{"formula": "substitutional F at the Al site 2.2 Å below the Al/Ir-terminated IrAl(110) surface", "xc": "rev-vdW-DF2", "remark": "this method missed its lab check on pure metals; metastable, as the impurity lies over 1 eV lower away from the site", "substitution energy (F taken from gaseous HF minus ½ H2, Al returned to solid Al) [eV]": 5.78, "segregation energy (from the like site 4.4 Å deep, negative if this site is favored) [eV]": 0.06}
{"formula": "Sb substituting for one Zr atom at a depth of 4.3 Å in Si-terminated ZrSi2(021)", "case": "axes c < a < b", "xc": "rev-vdW-DF2", "remark": "this method missed its lab check on pure metals", "substitution energy (Sb taken from gaseous SbH3 minus 3/2 H2, Zr returned to solid Zr) [eV]": 3.60}
{"formula": "Ag substituting for one Rh atom at a depth of 2.2 Å in Rh(111)", "xc": "BEEF-vdW on rescaled rev-vdW-DF2 geometries", "remark": "the same calculation in rev-vdW-DF2 missed its lab check on pure metals", "substitution energy (Ag taken from solid Ag, Rh returned to solid Rh) [eV]": 1.11, "segregation energy (from the like site 4.3 Å deep, negative if this site is favored) [eV]": -0.09}
{"formula": "W substituting for one Ru atom at a depth of 2.1 Å in Ru(0001)", "xc": "rev-vdW-DF2", "remark": "this method missed its lab check on pure metals", "substitution energy (W taken from solid W, Ru returned to solid Ru) [eV]": -0.62, "segregation energy (from the like site 4.2 Å deep, negative if this site is favored) [eV]": -0.41}
{"formula": "Ge in place of one Si atom in the top plane of the Si/Ti-terminated C54-TiSi2(131) surface", "case": "crystal axes a, b, c in order of increasing length", "xc": "BEEF-vdW on rescaled rev-vdW-DF2 geometries", "remark": "the same calculation in rev-vdW-DF2 missed its lab check on pure metals", "substitution energy (Ge taken from solid Ge, Si returned to solid Si) [eV]": -0.16, "segregation energy (from the like site 4.6 Å deep, negative if this site is favored) [eV]": -0.54}
{"formula": "one Ag atom replacing one Si atom 3.2 Å under the Si-terminated (110) face of Mo3Si", "xc": "rev-vdW-DF2", "remark": "this method missed its lab check on pure metals", "substitution energy (Ag taken from solid Ag, Si returned to solid Si) [eV]": 2.47}
{"formula": "N in place of one Si atom in the top plane of the Si/Ti-terminated TiSi(210) surface", "case": "axes b < c < a", "xc": "RPBE on rescaled rev-vdW-DF2 geometries", "remark": "the same calculation in rev-vdW-DF2 missed its lab check on pure metals", "substitution energy (N taken from gaseous NH3 minus 3/2 H2, Si returned to solid Si) [eV]": 1.10, "segregation energy (from the like site 5.0 Å deep, negative if this site is favored) [eV]": -0.72}
{"formula": "Ru in place of one Sc atom in the top plane of the Sc-terminated ScSi(010) surface", "case": "axes c < a < b", "xc": "rev-vdW-DF2", "remark": "this method missed its lab check on pure metals", "substitution energy (Ru taken from solid Ru, Sc returned to solid Sc) [eV]": 1.36}
{"formula": "C substituting for one Ta atom at a depth of 4.2 Å in Si-terminated TaSi2(10-12)", "case": "relaxed C position: off-site", "xc": "RPBE on rescaled rev-vdW-DF2 geometries", "remark": "the same calculation in rev-vdW-DF2 missed its lab check on pure metals; a host atom moved far off its site; metastable, as the impurity lies lower away from the site", "substitution energy (C taken from gaseous CH4 minus 2 H2, Ta returned to solid Ta) [eV]": 6.72}
{"formula": "phosphorus replacing one host atom in the outermost plane of the tungsten (100) surface", "xc": "rev-vdW-DF2", "remark": "this method missed its lab check on pure metals; metastable, as the impurity lies lower away from the site", "substitution energy (P taken from gaseous PH3 minus 3/2 H2, W returned to solid W) [eV]": -2.24, "segregation energy (from the like site 4.6 Å deep, negative if this site is favored) [eV]": -3.65}
{"formula": "Pt in place of one Si atom 1.9 Å below the Si-terminated PtSi(011) surface", "case": "axes b < a < c", "xc": "rev-vdW-DF2", "remark": "this method missed its lab check on pure metals", "substitution energy (Pt taken from solid Pt, Si returned to solid Si) [eV]": 1.24, "segregation energy (from the like site 5.1 Å deep, negative if this site is favored) [eV]": 0.08}
{"formula": "B substituting for one Ni atom at a depth of 3.8 Å in Si-terminated NiSi2(111)", "xc": "RPBE on rescaled rev-vdW-DF2 geometries", "remark": "the same calculation in rev-vdW-DF2 missed its lab check on pure metals", "substitution energy (B taken from gaseous BH3 minus 3/2 H2, Ni returned to ferromagnetic solid Ni) [eV]": 2.27}